First-principles data

When Fe2PtCo5Ni (Cm, no. 8) is calculated with EAM (force field), the transverse sound velocity vt of the polycrystalline aggregate is 2.091 km s⁻¹ and the θD from elastic constants is 311.9 K.

We ran vdW-DF-cx+U+SOC on a neutral vacant tungsten site (VW) (4-fold site) in potassium neodymium tungstate (C2/m, no. 12) (24-atom cell) (remark: doubtful) and found that its calculated largest Eg near the Fermi energy is 1.394 eV.